Within an optimally tuned hybrid (PBE-based), LaCO [C2/m, #12] is found to have a tuned share of exact exchange at short range of 31.1 % and a spread of the Wannier function that it's tuned on of 2.41 Å².
chalcopyrite BeGeAs₂ was studied in an optimally tuned hybrid (PBE-based), where its tuned share of exact exchange at short range equals 25.4 % and its spread of the Wannier function that it's tuned on equals 2.98 Å².